Computed values

A Mo_Sn center in tetragonal strontium tin oxide (Sr2SnO4) (P4_2/ncm, tetragonal) (1/4 substitution) was studied in LDA (remark: doubtful: differences from other cells or methods may come from unequal k-meshes, smearings or other settings), where its largest spin moment on one atom equals 0.950 μB.

A S_Cd× center (site 5 of 6) in orthorhombic ordered CdS0.875Se0.125 (Pmm2, orthorhombic) (32-atom simulation cell, with respect to the elemental phases) was studied in mBEEF (remark: doubtful: it includes the strain energy of another functional's geometry), where its defect formation energy equals 3.53 eV.

The (11-20) face of rhombohedral titanium rhodium nickel antimonide (Ti2RhNiSb2) (R3m, rhombohedral) (10.5 Å thick film) was studied in LDA (remark: doubtful: it includes the strain energy of another functional's geometry), where its surface energy equals 1.62 J/m2.

Within LDA, the (100) face of orthorhombic beryllium mercury telluride (BeHg2Te3) (Cmc2_1, orthorhombic) (6.5 Å thick film) (remark: doubtful: it includes the strain energy of another functional's geometry) is found to have a surface energy of 0.34 J/m2.